First-principles data

Task: estimate the TASK on r2SCAN geometries result for Si3Ge (P-4m2) with Bi on 6.25% of the Ge sites (7.5×10²⁰ cm⁻³) (ordered alloy, periodic array of neutral dopants, at the undoped r2SCAN lattice, no spin-orbit coupling) (remark: not checked against measurements).
Answer: dopant-induced shift of the lowest CBM sublevel -0.255 eV, spectral weight carried by the lowest level arising from the conduction-band-edge splitting 88 %, shift with doping of the next-to-lowest level of the split conduction band minimum (CBM) 0.312 eV and unfolded spectral weight of the second-lowest component of the split conduction band minimum 9 %

Q: What does r²SCAN give for GaN (P63mc) with O on 6.25% of the N sites (2.7×10²¹ cm⁻³) (periodic array of neutral dopants, at the undoped r2SCAN lattice, no spin-orbit coupling) (remark: not checked against measurements)?
A: The dopant-induced shift of the lowest CBM sublevel is -0.423 eV, the spectral weight carried by the lowest level arising from the conduction-band-edge splitting is 91 %, the shift with doping of the next-to-lowest level of the split conduction band minimum (CBM) is 1.423 eV and the unfolded spectral weight of the second-lowest component of the split conduction band minimum is 8 %.

Task: estimate the TASK on r2SCAN geometries result for heavily doped InP (F-43m) with 1.56% substitution of In by Ge ([Ge] = 3.1×10²⁰ cm⁻³) (periodic array of neutral dopants, at the undoped r2SCAN+rVV10 lattice, no spin-orbit coupling) (remark: not checked against measurements; its carriers are neither clearly free nor bound; the conduction band edge is ill-defined).
Answer: doping-induced shift of the lowest sublevel of the split conduction band edge (majority spin) -0.352 eV, fraction of the majority-spin conduction-band-edge spectral weight in the lowest of its split levels 37 %, shift ΔE of the second-lowest CBM-derived majority-spin level upon doping 0.135 eV and spectral weight of the second-lowest level into which the conduction band edge splits (majority spin) 61 %

Q: What does TASK on r2SCAN geometries give for Te-substituted 4H-SiC (P63mc, dopant concentration 7.6×10²⁰ cm⁻³, 1.56% of Si positions) (periodic array of neutral dopants, site beside 4 C (hexagonal), at the undoped r2SCAN lattice, site symmetry 3m, no spin-orbit coupling) (remark: not checked against measurements; another form is close in energy, and other methods may prefer it)?
A: The dopant-induced shift of the lowest CBM sublevel is -1.267 eV, the spectral weight carried by the lowest level arising from the conduction-band-edge splitting is 9 %, the shift with doping of the next-to-lowest level of the split conduction band minimum (CBM) is -0.037 eV, the unfolded spectral weight of the second-lowest component of the split conduction band minimum is 66 %, the 3rd-lowest CBM sublevel shift (doped minus undoped) is 0.076 eV and the spectral weight of the third-lowest level into which the conduction band edge splits is 19 %.

Task: estimate the r²SCAN result for C-substituted GaAs (F-43m, Ga-site dopant fraction 6.25%, dopant concentration 1.4×10²¹ cm⁻³) (periodic array of neutral dopants, at the undoped r2SCAN lattice, no spin-orbit coupling) (remark: not checked against measurements; its carriers are neither clearly free nor bound; the conduction band edge is ill-defined).
Answer: dopant-induced shift of the lowest CBM sublevel -0.783 eV, spectral weight carried by the lowest level arising from the conduction-band-edge splitting 61 %, shift with doping of the next-to-lowest level of the split conduction band minimum (CBM) 0.788 eV and unfolded spectral weight of the second-lowest component of the split conduction band minimum 32 %

Q: What does LAK on r2SCAN geometries give for β-Ga2O3 (C2/m) with Nb on 4.17% of the Ga sites (1.6×10²¹ cm⁻³) (periodic array of neutral dopants, site beside 6 O, at the undoped r2SCAN lattice, site symmetry m, no spin-orbit coupling) (remark: not checked against measurements; dopant states pin the Fermi level, so the carrier count is an estimate)?
A: The doping-induced shift of the lowest sublevel of the split conduction band edge (majority spin) is -0.004 eV, the fraction of the majority-spin conduction-band-edge spectral weight in the lowest of its split levels is 30 %, the shift ΔE of the second-lowest CBM-derived majority-spin level upon doping is 0.156 eV and the spectral weight of the second-lowest level into which the conduction band edge splits (majority spin) is 66 %.

Task: estimate the LAK on r2SCAN geometries result for R3m-phase InGaZnO<sub>4</sub> doped on the Ga site at Ce/(Ce + Ga) = 25 at.% (3.1×10²¹ Ce atoms/cm³) (crystal with Ga and Zn in separate layers, periodic array of neutral dopants, at the undoped r2SCAN lattice, no spin-orbit coupling) (remark: not checked against measurements; dopant states pin the Fermi level, so the carrier count is an estimate).
Answer: doping-induced shift of the lowest sublevel of the split conduction band edge (majority spin) -0.031 eV, fraction of the majority-spin conduction-band-edge spectral weight in the lowest of its split levels 59 %, shift ΔE of the second-lowest CBM-derived majority-spin level upon doping 1.077 eV and spectral weight of the second-lowest level into which the conduction band edge splits (majority spin) 26 %

Task: estimate the TASK on r2SCAN geometries result for R3m-phase InGaZnO<sub>4</sub> doped on the Zn site at Sn/(Sn + Zn) = 25 at.% (3.1×10²¹ Sn atoms/cm³) (crystal with Ga and Zn in separate layers, periodic array of neutral dopants, at the undoped r2SCAN lattice, no spin-orbit coupling) (remark: not checked against measurements; the conduction band edge is ill-defined).
Answer: dopant-induced shift of the lowest CBM sublevel -1.066 eV, spectral weight carried by the lowest level arising from the conduction-band-edge splitting 71 %, shift with doping of the next-to-lowest level of the split conduction band minimum (CBM) 1.408 eV and unfolded spectral weight of the second-lowest component of the split conduction band minimum 28 %

Q: What does HSE06 on r2SCAN geometries give for Sn-doped 4H-SiC (P6₃mc, 1.0×10²¹ cm⁻³, 2.08% of C sites substituted) (periodic array of neutral dopants, site beside 4 Si (hexagonal), at the undoped r2SCAN lattice, site symmetry 3m, no spin-orbit coupling) (remark: not checked against measurements; another form is close in energy, and other methods may prefer it)?
A: The dopant-induced shift of the lowest CBM sublevel is -0.241 eV, the spectral weight carried by the lowest level arising from the conduction-band-edge splitting is 27 %, the shift with doping of the next-to-lowest level of the split conduction band minimum (CBM) is 0.035 eV and the unfolded spectral weight of the second-lowest component of the split conduction band minimum is 69 %.

Task: estimate the HSE06 on r2SCAN+rVV10 geometries result for Nb-doped 2H-WS<sub>2</sub> (P63/mmc, 12.5% of W sites substituted, 2.3×10²¹ cm⁻³) (bulk layered crystal, periodic array of neutral dopants, at the undoped r2SCAN+rVV10 lattice, no spin-orbit coupling) (remark: not checked against measurements).
Answer: dopant-induced shift of the lowest CBM sublevel 0.096 eV, spectral weight carried by the lowest level arising from the conduction-band-edge splitting 75 %, shift with doping of the next-to-lowest level of the split conduction band minimum (CBM) 0.157 eV and unfolded spectral weight of the second-lowest component of the split conduction band minimum 20 %

Task: estimate the HSE06 on r2SCAN geometries result for O-substituted InAs (F-43m, As-site dopant fraction 6.25%, dopant concentration 1.1×10²¹ cm⁻³) (periodic array of neutral dopants, at the undoped r2SCAN+rVV10 lattice, no spin-orbit coupling) (remark: not checked against measurements; its carriers are neither clearly free nor bound; the conduction band edge is ill-defined).
Answer: dopant-induced shift of the lowest CBM sublevel -0.858 eV, spectral weight carried by the lowest level arising from the conduction-band-edge splitting 71 %, shift with doping of the next-to-lowest level of the split conduction band minimum (CBM) 1.512 eV and unfolded spectral weight of the second-lowest component of the split conduction band minimum 23 %

Task: estimate the TASK on r2SCAN geometries result for cubic SiC (3C, F-43m) with 3.12% of the carbon atoms replaced by bismuth (1.5×10²¹ cm⁻³) (periodic array of neutral dopants, at the undoped r2SCAN lattice, no spin-orbit coupling) (remark: not checked against measurements).
Answer: dopant-induced shift of the lowest CBM sublevel -0.776 eV, spectral weight carried by the lowest level arising from the conduction-band-edge splitting 31 %, shift with doping of the next-to-lowest level of the split conduction band minimum (CBM) 0.127 eV and unfolded spectral weight of the second-lowest component of the split conduction band minimum 65 %

Task: estimate the LAK on r2SCAN geometries result for B-doped 4H-SiC (P6₃mc, 1.0×10²¹ cm⁻³, 2.08% of C sites substituted) (periodic array of neutral dopants, site beside 4 Si (quasi-cubic), at the undoped r2SCAN lattice, site symmetry 3m, no spin-orbit coupling) (remark: not checked against measurements; another form is close in energy, and other methods may prefer it).
Answer: doping-induced shift ΔE of the lowest sublevel of the split CB edge for minority-spin electrons 0.025 eV, minority-spin spectral weight of the lowest CBM sublevel 63 %, energy of the second-lowest minority-spin CBM-derived level relative to the undoped CBM 0.113 eV, host CBM character of the second-lowest CBM-derived minority-spin level 24 %, shift on doping of the third-lowest level into which the conduction band edge splits (minority spin) 0.206 eV and spectral weight of the third-lowest level into which the conduction band edge splits (minority spin) 12 %

Q: What does HSE06 on r2SCAN geometries give for N-doped 4H-SiC (P6₃mc, 1.0×10²¹ cm⁻³, 2.08% of C sites substituted) (periodic array of neutral dopants, site beside 4 Si (quasi-cubic), at the undoped r2SCAN lattice, site symmetry 3m, no spin-orbit coupling) (remark: not checked against measurements; another form is close in energy, and other methods may prefer it)?
A: The dopant-induced shift of the lowest CBM sublevel is -0.347 eV, the spectral weight carried by the lowest level arising from the conduction-band-edge splitting is 29 %, the shift with doping of the next-to-lowest level of the split conduction band minimum (CBM) is -0.022 eV and the unfolded spectral weight of the second-lowest component of the split conduction band minimum is 66 %.

Q: What does HSE06 on r2SCAN geometries give for 4H-SiC (P63mc) with Ge on 2.08% of the C sites (1.0×10²¹ cm⁻³) (periodic array of neutral dopants, site beside 4 Si (quasi-cubic), at the undoped r2SCAN lattice, site symmetry 3m, no spin-orbit coupling) (remark: not checked against measurements; another form is close in energy, and other methods may prefer it)?
A: The dopant-induced shift of the lowest CBM sublevel is -0.080 eV, the spectral weight carried by the lowest level arising from the conduction-band-edge splitting is 16 %, the shift with doping of the next-to-lowest level of the split conduction band minimum (CBM) is -0.027 eV, the unfolded spectral weight of the second-lowest component of the split conduction band minimum is 54 %, the 3rd-lowest CBM sublevel shift (doped minus undoped) is 0.070 eV and the spectral weight of the third-lowest level into which the conduction band edge splits is 16 %.

Q: What does TASK on r2SCAN geometries give for InAs (F-43m) with Ge on 1.56% of the In sites (2.8×10²⁰ cm⁻³) (periodic array of neutral dopants, at the undoped r2SCAN+rVV10 lattice, no spin-orbit coupling) (remark: not checked against measurements)?
A: The dopant-induced shift of the lowest CBM sublevel is -0.125 eV, the spectral weight carried by the lowest level arising from the conduction-band-edge splitting is 90 %, the shift with doping of the next-to-lowest level of the split conduction band minimum (CBM) is 0.658 eV and the unfolded spectral weight of the second-lowest component of the split conduction band minimum is 9 %.

Q: What does LAK on r2SCAN geometries give for P-doped 4H-SiC (P6₃mc, 3.0×10²¹ cm⁻³, 6.25% of C sites substituted) (periodic array of neutral dopants, site beside 4 Si (hexagonal), at the undoped r2SCAN lattice, site symmetry 3m, no spin-orbit coupling) (remark: not checked against measurements; another form is close in energy, and other methods may prefer it; its carriers are neither clearly free nor bound; the conduction band edge is ill-defined)?
A: The dopant-induced shift of the lowest CBM sublevel is -1.564 eV, the spectral weight carried by the lowest level arising from the conduction-band-edge splitting is 16 %, the shift with doping of the next-to-lowest level of the split conduction band minimum (CBM) is -0.184 eV, the unfolded spectral weight of the second-lowest component of the split conduction band minimum is 14 %, the 3rd-lowest CBM sublevel shift (doped minus undoped) is -0.066 eV and the spectral weight of the third-lowest level into which the conduction band edge splits is 47 %.

Q: What does r²SCAN give for P-doped 4H-SiC (P6₃mc, 1.3×10²¹ cm⁻³, 2.78% of Si sites substituted) (periodic array of neutral dopants, site beside 4 C (quasi-cubic), at the undoped r2SCAN lattice, site symmetry 3m, no spin-orbit coupling) (remark: not checked against measurements; another form is close in energy, and other methods may prefer it)?
A: The dopant-induced shift of the lowest CBM sublevel is -0.073 eV, the spectral weight carried by the lowest level arising from the conduction-band-edge splitting is 90 %, the shift with doping of the next-to-lowest level of the split conduction band minimum (CBM) is 0.057 eV and the unfolded spectral weight of the second-lowest component of the split conduction band minimum is 9 %.

Q: What does r²SCAN give for Ge:Te (Fd-3m, [Te] = 3.4×10²⁰ cm⁻³, 0.781% of Ge sites) (periodic array of neutral dopants, at the undoped r2SCAN lattice, no spin-orbit coupling, conduction band edge taken at L) (remark: not checked against measurements; its carriers are neither clearly free nor bound)?
A: The dopant-induced shift of the lowest CBM sublevel is -0.274 eV, the spectral weight carried by the lowest level arising from the conduction-band-edge splitting is 15 %, the shift with doping of the next-to-lowest level of the split conduction band minimum (CBM) is -0.031 eV and the unfolded spectral weight of the second-lowest component of the split conduction band minimum is 74 %.

Task: estimate the TASK on r2SCAN geometries result for monoclinic β-Ga<sub>2</sub>O<sub>3</sub> (C2/m) with 8.33% of the Ga atoms replaced by Sb (3.2×10²¹ cm⁻³) (periodic array of neutral dopants, site beside 6 O, at the undoped r2SCAN lattice, site symmetry m, no spin-orbit coupling) (remark: not checked against measurements; the conduction band edge is ill-defined).
Answer: dopant-induced shift of the lowest CBM sublevel -2.042 eV, spectral weight carried by the lowest level arising from the conduction-band-edge splitting 43 %, shift with doping of the next-to-lowest level of the split conduction band minimum (CBM) 0.826 eV and unfolded spectral weight of the second-lowest component of the split conduction band minimum 54 %

Task: estimate the LAK on r2SCAN geometries result for Ge:In (Fd-3m, [In] = 2.0×10²⁰ cm⁻³, 0.463% of Ge sites) (periodic array of neutral dopants, at the undoped r2SCAN lattice, no spin-orbit coupling, conduction band edge taken at L) (remark: not checked against measurements).
Answer: dopant-induced shift of the lowest CBM sublevel 0.011 eV, spectral weight carried by the lowest level arising from the conduction-band-edge splitting 75 %, shift with doping of the next-to-lowest level of the split conduction band minimum (CBM) 0.054 eV and unfolded spectral weight of the second-lowest component of the split conduction band minimum 24 %

Q: What does r²SCAN give for In-doped 4H-SiC (P6₃mc, 3.0×10²¹ cm⁻³, 6.25% of C sites substituted) (periodic array of neutral dopants, site beside 4 Si (hexagonal), at the undoped r2SCAN lattice, site symmetry 3m, no spin-orbit coupling) (remark: not checked against measurements; another form is close in energy, and other methods may prefer it; the conduction band edge is ill-defined)?
A: The dopant-induced shift of the lowest CBM sublevel is -2.641 eV, the spectral weight carried by the lowest level arising from the conduction-band-edge splitting is 11 %, the shift with doping of the next-to-lowest level of the split conduction band minimum (CBM) is 0.014 eV, the unfolded spectral weight of the second-lowest component of the split conduction band minimum is 13 %, the 3rd-lowest CBM sublevel shift (doped minus undoped) is 0.172 eV and the spectral weight of the third-lowest level into which the conduction band edge splits is 41 %.

Task: estimate the HSE06 on r2SCAN geometries result for Te-doped 4H-SiC (P6₃mc, 1.3×10²¹ cm⁻³, 2.78% of C sites substituted) (periodic array of neutral dopants, site beside 4 Si (hexagonal), at the undoped r2SCAN lattice, site symmetry m, no spin-orbit coupling) (remark: not checked against measurements; another form is close in energy, and other methods may prefer it; the conduction band edge is ill-defined).
Answer: dopant-induced shift of the lowest CBM sublevel -0.991 eV, spectral weight carried by the lowest level arising from the conduction-band-edge splitting 27 %, shift with doping of the next-to-lowest level of the split conduction band minimum (CBM) -0.091 eV, unfolded spectral weight of the second-lowest component of the split conduction band minimum 50 %, 3rd-lowest CBM sublevel shift (doped minus undoped) 0.375 eV and spectral weight of the third-lowest level into which the conduction band edge splits 13 %

Task: estimate the HSE06 on r2SCAN geometries result for 4H-SiC (P63mc) with B on 6.25% of the Si sites (3.0×10²¹ cm⁻³) (periodic array of neutral dopants, site beside 4 C (hexagonal), at the undoped r2SCAN lattice, site symmetry 3m, no spin-orbit coupling) (remark: not checked against measurements; another form is close in energy, and other methods may prefer it).
Answer: dopant-induced shift of the lowest CBM sublevel 0.147 eV, spectral weight carried by the lowest level arising from the conduction-band-edge splitting 69 %, shift with doping of the next-to-lowest level of the split conduction band minimum (CBM) 0.455 eV, unfolded spectral weight of the second-lowest component of the split conduction band minimum 23 %, 3rd-lowest CBM sublevel shift (doped minus undoped) 0.496 eV and spectral weight of the third-lowest level into which the conduction band edge splits 7 %

Q: What does LAK on r2SCAN geometries give for InP (F-43m) with Sn on 1.56% of the In sites (3.1×10²⁰ cm⁻³) (periodic array of neutral dopants, at the undoped r2SCAN+rVV10 lattice, no spin-orbit coupling) (remark: not checked against measurements)?
A: The dopant-induced shift of the lowest CBM sublevel is -0.078 eV, the spectral weight carried by the lowest level arising from the conduction-band-edge splitting is 90 %, the shift with doping of the next-to-lowest level of the split conduction band minimum (CBM) is 0.372 eV and the unfolded spectral weight of the second-lowest component of the split conduction band minimum is 8 %.

Task: estimate the LAK on r2SCAN geometries result for diamond-cubic Ge (Fd-3m) with 3.12% of its atoms replaced by Si (1.4×10²¹ cm⁻³) (periodic array of neutral dopants, at the undoped r2SCAN lattice, no spin-orbit coupling, conduction band edge taken at L) (remark: not checked against measurements).
Answer: dopant-induced shift of the lowest CBM sublevel -0.019 eV, spectral weight carried by the lowest level arising from the conduction-band-edge splitting 74 %, shift with doping of the next-to-lowest level of the split conduction band minimum (CBM) 0.086 eV and unfolded spectral weight of the second-lowest component of the split conduction band minimum 25 %

Q: What does LAK on r2SCAN geometries give for Al-doped 4H-SiC (P6₃mc, 1.3×10²¹ cm⁻³, 2.78% of C sites substituted) (periodic array of neutral dopants, site beside 4 Si (quasi-cubic), at the undoped r2SCAN lattice, site symmetry 3m, no spin-orbit coupling) (remark: not checked against measurements; another form is close in energy, and other methods may prefer it)?
A: The doping-induced shift ΔE of the lowest sublevel of the split CB edge for minority-spin electrons is 0.030 eV, the minority-spin spectral weight of the lowest CBM sublevel is 57 %, the energy of the second-lowest minority-spin CBM-derived level relative to the undoped CBM is 0.140 eV and the host CBM character of the second-lowest CBM-derived minority-spin level is 37 %.

Task: estimate the r²SCAN result for Sn-substituted 4H-SiC (P63mc, dopant concentration 7.6×10²⁰ cm⁻³, 1.56% of C positions) (periodic array of neutral dopants, site beside 4 Si (hexagonal), at the undoped r2SCAN lattice, site symmetry 3m, no spin-orbit coupling) (remark: not checked against measurements; another form is close in energy, and other methods may prefer it).
Answer: dopant-induced shift of the lowest CBM sublevel -0.185 eV, spectral weight carried by the lowest level arising from the conduction-band-edge splitting 28 %, shift with doping of the next-to-lowest level of the split conduction band minimum (CBM) 0.029 eV and unfolded spectral weight of the second-lowest component of the split conduction band minimum 68 %

Task: estimate the TASK on r2SCAN geometries result for β-Ga2O3 (C2/m) with Nb on 8.33% of the Ga sites (3.2×10²¹ cm⁻³) (periodic array of neutral dopants, site beside 6 O, at the undoped r2SCAN lattice, site symmetry m, no spin-orbit coupling) (remark: not checked against measurements; dopant states pin the Fermi level, so the carrier count is an estimate).
Answer: doping-induced shift of the lowest sublevel of the split conduction band edge (majority spin) -0.319 eV, fraction of the majority-spin conduction-band-edge spectral weight in the lowest of its split levels 8 %, shift ΔE of the second-lowest CBM-derived majority-spin level upon doping 0.210 eV and spectral weight of the second-lowest level into which the conduction band edge splits (majority spin) 84 %

Q: What does HSE06 on r2SCAN+rVV10 geometries give for 2H-MoSe2 (P63/mmc) with Cl on 2.08% of the Se sites (6.7×10²⁰ cm⁻³) (bulk layered crystal, periodic array of neutral dopants, at the undoped r2SCAN+rVV10 lattice, no spin-orbit coupling) (remark: not checked against measurements; its carriers are neither clearly free nor bound; the conduction band edge is ill-defined)?
A: The dopant-induced shift of the lowest CBM sublevel is -0.129 eV, the spectral weight carried by the lowest level arising from the conduction-band-edge splitting is 39 %, the shift with doping of the next-to-lowest level of the split conduction band minimum (CBM) is 0.004 eV and the unfolded spectral weight of the second-lowest component of the split conduction band minimum is 59 %.

Task: estimate the LAK on r2SCAN geometries result for InAs (F-43m) with C on 3.7% of the In sites (6.6×10²⁰ cm⁻³) (periodic array of neutral dopants, at the undoped r2SCAN+rVV10 lattice, no spin-orbit coupling) (remark: not checked against measurements; its carriers are neither clearly free nor bound; the conduction band edge is ill-defined).
Answer: dopant-induced shift of the lowest CBM sublevel -0.799 eV, spectral weight carried by the lowest level arising from the conduction-band-edge splitting 42 %, shift with doping of the next-to-lowest level of the split conduction band minimum (CBM) 0.440 eV and unfolded spectral weight of the second-lowest component of the split conduction band minimum 53 %

Q: What does LAK on r2SCAN geometries give for GaAs (F-43m) with Se on 3.12% of the As sites (6.9×10²⁰ cm⁻³) (periodic array of neutral dopants, at the undoped r2SCAN lattice, no spin-orbit coupling) (remark: not checked against measurements)?
A: The dopant-induced shift of the lowest CBM sublevel is -0.127 eV, the spectral weight carried by the lowest level arising from the conduction-band-edge splitting is 84 %, the shift with doping of the next-to-lowest level of the split conduction band minimum (CBM) is 0.123 eV and the unfolded spectral weight of the second-lowest component of the split conduction band minimum is 15 %.